DFT results

HSE06 predicts that Sc2V2AsP3O16 in Cm (remark: doubtful: it includes the strain energy of another functional's geometry) has an energy of mixing from ScVP2O8 and ScVAs2O8 in the C2/m structure of 6.016 meV/atom.